corundum-type Ti2O3, (10-10) biaxial strain, ε∥ = +1%, ε⊥ = 0
functional: r²SCAN
remark: doubtful
density of states within about 0.2 eV of the Fermi energy: 0.373 states/eV per atom